Computed values

At the HSE level, the (101) surface of Cs2TlBr5 in Pnma (ending in CsTlBr over Br, from the bulk band edges) shows an ionization potential of 6.46 eV.
According to HSE, the ScY₂N₃ (10-12) surface in P-3m1 (ScY2N3-terminated, with ScY2N3 beneath, from the bulk band edges) has an ionization potential of 3.78 eV.
According to r²SCAN, the Cu₂Bi₂O₂TeS (101) surface in P4mm (S-terminated, with Cu beneath, from the bulk band edges) has an ionization potential of 4.85 eV.
At the r²SCAN+rVV10 level, the Sn₂Te₅ (001) surface in C2/m (terminated by a half layer of Te, with Te and Sn beneath, from the bulk band edges) shows an ionization potential of 4.69 eV.
According to r²SCAN, the (0001) surface of La3ZnAlS7 in P63 (ending in S (out of 4 S) over 3 La, from the bulk band edges) has an ionization potential of 5.26 eV.
According to HSE, the Ru₃HfBa₄O₁₂ (01-12) surface in R-3m (BaO-terminated, with BaO₂ beneath, from the bulk band edges) has an ionization potential of 3.83 eV.
According to HSE, the (111) facet of Cu₃TaTe₄ (copper tantalum telluride) in P-43m (Ta-terminated, with Te beneath, from the bulk band edges) has an ionization potential of 4.18 eV.
At the r²SCAN+rVV10 level, the (100) facet of smirnite (Bi₂O₅Te) (terminated by 2 O, with Bi beneath, from the bulk band edges) shows an ionization potential of 5.63 eV.
At the r²SCAN level, the (100) facet of NbO₂ (niobium dioxide) in I4₁/a (O-terminated, with O and Nb beneath, from the bulk band edges) shows an ionization potential of 5.17 eV.
At the r²SCAN level, the (110) surface of Bi2(CO3)3 in I213 (ending in half a plane of CO over O, from the bulk band edges) shows an ionization potential of 7.11 eV.
According to HSE, the Ag₃NaO₂ (011) surface in Ibam (terminated by a half layer of Na, with O beneath, from the bulk band edges) has an ionization potential of 4.38 eV.
According to r²SCAN, the W₂AgYO₈ (11-1) surface in C2/m (terminated by a half layer of O, with a half layer of O and Ag beneath, from the bulk band edges) has an ionization potential of 7.74 eV.